Simulation summary

1. germanium carbide in Imm2, neutral missing C atom (V(C)) (site 1 of 3), in the germanium-rich limit, using a cell of 30 atoms: GGA-PBE formation energy 1.00 eV
2. niobium tungsten molybdenum selenide (NbW2MoSe8) in P-6m2, neutral Se-on-W antisite defect (Se(W)), 36-atom supercell, referenced to the pure elements: rev-vdW-DF2 formation energy 4.30 eV
3. Ta3N5 in Cmcm, (001) surface, 5.1 Å film: MACE-MPA-0 (machine-learned potential) surface energy 1.82 J/m²
4. CaCdO2 in P4/mmm, neutral Cd-on-Ca antisite, 32-atom cell, from the pure elements: r2SCAN+D4 (remark: doubtful: it includes the strain energy of another functional's geometry) formation energy 3.95 eV
5. elemental silicon: GW (G0W0 from PBEsol) computed band gap 1.04 eV [expt.: band gap 1.12 eV (cubic, 298 K)]
6. L12 cerium trialuminide: r²SCAN volume 20.2 Å³ per atom
7. yttrium monoaluminate in Imma, neutral missing O atom (V(O)) (5-fold site), cell size N_atoms = 40: HSE06+D3(BJ)-ATM computed widest gap near the Fermi level 3.281 eV, computed gap between filled and empty levels 2.669 eV
8. indium gallium oxide (InGaO2) in P3m1, free-standing 2D crystal, number of layers: 4: PBE+D3(BJ) (remark: doubtful) cleavage energy 0.34 J/m²